formula  space group  system  measured  functional  remark  result
MoSnF5(010)  C2/c  Sn-terminated, with 2 F, F, 2 F and 2 Mo beneath  -  r2SCAN+U  -  calculated E_g,surf 3.60 eV
Ag2CdSnSe2S2  Fmm2  Fe on Sn's site  -  r2SCAN+rVV10 with HSE06 band edges  -  ε(0/-) − E_v 0.08 eV; E_c − ε(0/-) 0.82 eV
ordered Ba0.8Sr0.2SnO3(102)  P4/mmm  SrO-terminated, with SnO2 beneath, from the bulk band edges  -  r2SCAN meta-GGA  -  valence band maximum below the vacuum level 5.2 eV
AlVO4  I-4  Mg on Al's site  -  r2SCAN with HSE06 band edges  further charges may be stable  ZPL energy for electron capture by the 0 charge state 3.27 eV; structural relaxation energy after a defect of charge 0 captures an electron 0.94 eV; ⟨ħω⟩ (e⁻ capture, initial q = 0) 89 meV; configuration-coordinate crossing-point barrier for electron capture by the 0 charge state 1.43 eV; emission peak energy for radiative electron capture in charge state 0 2.32 eV; emission bandwidth at room temperature for electron capture by a center of charge 0 0.70 eV
zinc-blende CdTe  F-43m  (110) surface, ending in CdTe over CdTe, from the bulk band edges  CdTe (zinc blende, F-43m): electron affinity = 4.28 eV (300 K)  HSE06 hybrid DFT  -  CBM depth below vacuum 4.2 eV
TiZnF6  R-3  Li substituting for Zn (Li_Zn)  -  r2SCAN with HSE06 band edges  further charges may be stable  ZPL energy for electron capture by the 0 charge state 4.77 eV; structural relaxation energy after a defect of charge 0 captures an electron 2.45 eV; ⟨ħω⟩ (e⁻ capture, initial q = 0) 42 meV; Huang–Rhys factor S (lower bound, electron capture, q = 0) 58.1; configuration-coordinate crossing-point barrier for electron capture by the 0 charge state 0.55 eV; emission peak energy for radiative electron capture in charge state 0 2.32 eV
Mg7Sr6H26(010)  C2/m  terminated by a half-occupied layer of Mg2H16, with Sr6Mg5H10 beneath, from the bulk band edges  -  HSE06 hybrid DFT  -  valence band maximum below the vacuum level 5.9 eV
PtRuCoNb(111)  Pmmm  PtRuCoNb-terminated, with PtRuCoNb beneath  -  r2SCAN meta-GGA  -  surface energy γ 2.4 J/m²
GaZn2O2N(100)  Cmc2_1  ZnO-terminated, with GaN beneath, from the bulk band edges  -  HSE06 hybrid DFT  -  valence band maximum below the vacuum level 6.4 eV
WMoSe2S2  P-6m2  F on S's site  -  r2SCAN+rVV10 with HSE06 band edges  -  ε(+/0) − E_v 0.46 eV; E_c − ε(+/0) 0.80 eV
Bi2O3  P-421c  Er on Bi's site, in the growth that favours it most  -  r2SCAN with HSE06 band edges  further charges may be stable  defect formation enthalpy with the Fermi energy at midgap 0.84 eV
C40 NbGe2(10-10)  -  terminated by a half-occupied layer of Nb, with 2 Ge beneath  -  r2SCAN meta-GGA  -  surface energy γ 1.7 J/m²
InScS3  Cmc2_1  Sc vacancy (V_Sc)  -  r2SCAN+rVV10 with HSE06 band edges  further charges may be stable  ε(3+/+) − E_v 0.01 eV; E_c − ε(3+/+) 2.67 eV; ε(+/-) − E_v 0.75 eV; E_c − ε(+/-) 1.92 eV; ε(-/2-) − E_v 1.19 eV; E_c − ε(-/2-) 1.48 eV
beta-Ga2O3  -  Mg at an interstitial site (Mg_i)  -  HSE06 hybrid DFT  further charges may be stable  ε(2+/+) − E_v 4.09 eV; E_c − ε(2+/+) 0.12 eV; ε(+/0) − E_v 4.18 eV; E_c − ε(+/0) 0.03 eV
Cu4RbSe3  P4/mmm  neutral Rb vacancy (V_Rb), Rb-rich regime  -  r2SCAN meta-GGA  -  unrelaxed defect formation energy 2.50 eV; ΔM_net 0.0 μ_B
Th2O9P2  Cmce  La substituting for Th (La_Th)  -  r2SCAN with HSE06 band edges  -  no. of unpaired electrons for defect charge +2 1; no. of unpaired electrons for defect charge +1 0.00; no. of unpaired electrons for defect charge 0 1; no. of unpaired electrons for defect charge -1 0.00
Sr6Y2Ga4O15  C2  interstitial H, in the growth that favours it most  -  r2SCAN with HSE06 band edges  -  formation energy at the VBM for charge state +1 -2.44 eV; formation energy at the VBM for charge state -1 4.94 eV
MgBa2O3(010)  C2/c  terminated by 2 Ba, with 2 O beneath, from the bulk band edges  -  HSE06 hybrid DFT  -  valence band maximum below the vacuum level 3.7 eV
MnCaF6(111)  Fm-3m  terminated by a half-occupied layer of Ca, with 3 F beneath, from the bulk band edges  -  HSE06 hybrid DFT  -  CBM depth below vacuum 5.0 eV
kyanite (Al2SiO5)  -  native O interstitial (O_i)  -  r2SCAN with HSE06 band edges  -  ZPL energy for electron capture by the -1 charge state 3.99 eV; structural relaxation energy after a defect of charge -1 captures an electron 3.24 eV
ZrMoGe  Pnma  neutral Ge vacancy, Ge-rich  -  r2SCAN meta-GGA  -  E_f 3.9 eV
cubic In2ZnS4(211)  Fd-3m  terminated by a half-occupied layer of InS2, with ZnInS2 beneath, from the bulk band edges  -  HSE06 hybrid DFT  -  valence band maximum below the vacuum level 7.8 eV
PtSiSb  Pbca  O substituting for Sb (O_Sb), in the growth limit that most favours this defect  -  r2SCAN with HSE06 band edges  -  defect formation enthalpy with the Fermi energy at midgap 4.09 eV
lacunar spinel Ti4GaS8(100)  -  terminated by 2 S, with 2 S and 2 Ti beneath  -  r2SCAN meta-GGA  -  isotropic surface stress f (tensile positive) 1.1 N/m
NbRhGe  Pnma  (210) surface, ending in Ge over Nb  -  r2SCAN meta-GGA  -  work function φ 4.6 eV
ScVO4  Cmcm  Sc on V's site  -  r2SCAN with HSE06 band edges  -  no. of unpaired electrons for defect charge +4 0.00; no. of unpaired electrons for defect charge +3 1; no. of unpaired electrons for defect charge +2 0.00; no. of unpaired electrons for defect charge +1 1; no. of unpaired electrons for defect charge 0 0.00; no. of unpaired electrons for defect charge -2 0.00
Ru2Si  C2/m  (20-1) surface, ending in RuSi over Ru  -  r2SCAN meta-GGA  -  work function φ 5.0 eV
CuGeAsTe(0001)  R3m  As-terminated, with Ge beneath  -  r2SCAN+rVV10  -  work function φ 4.8 eV
monoclinic HfO2  P2_1/c  La substituting for Hf neighboring Nb substituting for Hf (La_Hf–Nb_Hf)  -  HSE06 hybrid DFT  -  pair binding energy (positive = bound) for (La_Hf–Nb_Hf)^+ from La_Hf^0 + Nb_Hf^+ 0.24 eV; pair binding energy (positive = bound) for (La_Hf–Nb_Hf)^0 from La_Hf^- + Nb_Hf^+ 0.38 eV; pair binding energy (positive = bound) for (La_Hf–Nb_Hf)^- from La_Hf^- + Nb_Hf^0 0.13 eV; pair binding energy (positive = bound) for (La_Hf–Nb_Hf)^2- from La_Hf^- + Nb_Hf^- -0.11 eV
Ti2PbO5(001)  Pmmn  Pb-terminated, with 2 O and 2 Ti beneath  -  r2SCAN meta-GGA  -  Δz of surface Pb (positive away from the slab center) -0.15 angstrom
Ca5Si2O8(CO3)  P21/c  interstitial Ca, in the growth that favours it most  -  r2SCAN with HSE06 band edges  further charges may be stable  defect formation enthalpy with the Fermi energy at midgap 1.67 eV
ScLaTeO6(10-12)  P-31c  O-terminated, with 2 O beneath  -  r2SCAN meta-GGA  -  calculated E_g,surf 2.87 eV